- diffusion of the interstitial O along the coincidence interface of Si-terminated CoSi2(111) with two sheets of graphene, graphene strained by 0.1% and 0.1% to fit a 3:7 surface-cell match at 10.9° rotation: rev-vdW-DF2 (remark: the same calculation in r2SCAN missed its lab check; an idealized interface) segregation energy from the same defect in bulk CoSi2 (negative if bound) -1.39 eV